First-principles data

* tetragonal In₄Ga₃AlAs₈ [P4̄m2]: TASK directionally averaged hole effective mass (harmonic mean) 0.144 m_0, median optical transition energy 4.870 eV
* trigonal Sr₃Al₃Ge₂TaO₁₄ [P321], at the lattice parameters of Sr₃Ga₃Ge₂TaO₁₄: PBEsol (remark: doubtful) directionally averaged hole effective mass (harmonic mean) 2.881 m_0
* C4H6Cl10Ge4 [P-1]: rVV10 directionally averaged hole effective mass (harmonic mean) 1.604 m_0
* tetragonal Mg₂CdHgTe₄ [I4̄], biaxially strained by +3% in the (001) plane: WC directionally averaged hole effective mass (harmonic mean) 0.244 m_0
* GaAl5P5As [P3m1], -1.2% biaxial strain in the (0001) plane: PBEsol directionally averaged hole effective mass (harmonic mean) 0.366 m_0, E_strained − E_unstrained 3.565 meV/atom, direction-averaged in-plane stress σ_ip (positive for tension) -2.277 GPa
* cinnabar (mercury sulfide) [P3₂21], +1.5% [11̄00]/[112̄0] shear strain: r²SCAN+D3(BJ) directionally averaged hole effective mass (harmonic mean) 1.073 m_0, E_strained − E_unstrained 0.243 meV/atom, τ 0.217 GPa
* monoclinic C₆H₆S₆ [P2₁/c]: r²SCAN+SOC directionally averaged hole effective mass (harmonic mean) 3.475 m_0
* C6H5NS3 [P21/m], at 1 GPa: rVV10 (remark: doubtful) directionally averaged hole effective mass (harmonic mean) 3.006 m_0